[LDA] hexagonal AuMg₃Pd₂Sc₃ [No. 189]: D(E) averaged from about 0.2 eV below to about 0.2 eV above EF = 0.899 states/eV per atom
[PET-OMat-S (machine-learned potential)] LaY5Bi6 [C2/m], Ge substituting for Bi (site 2 of 2), 1 in 18: energy of substitution = 0.39 eV
[PBEsol] orthorhombic Ag₂AlAu₅ (100) [No. 55], 8.4 Å thick layer: D(E) averaged from about 0.2 eV below to about 0.2 eV above EF = 0.347 states/eV per atom
[optB88-vdW] hexagonal PtRu₄ [No. 194], Pd_Pt, 25% Pd-doped: D(E) averaged from about 0.4 eV below to about 0.4 eV above EF = 0.957 states/eV per atom